NaO3 (Imm2) / r2SCAN, with HSE06's ε∞ / static dielectric constant 4.4